{"formula": "CaZrO3", "sg": "P3m1", "xc": "rigid-ion Morse (force field)", "remark": "without LO-TO splitting", "highest phonon wavenumber at q = 0 (without LO–TO splitting) [1/cm]": 757}
{"formula": "M-type LuTaO4", "sg": "C2/c", "case": "(010) surface, 5.4 Å film", "xc": "SevenNet-0 (machine-learned potential)", "specific surface energy [J/m²]": 1.24}